Crystal  Space group  Theory  Resistivity times mean free path, ρλ (along c) [10⁻¹⁶ Ω m²]
LaCuSb  I41md  r2SCAN  33.03
tetragonal CuNb₂Zr₂  I4/mmm, no. 139  r2SCAN  16.33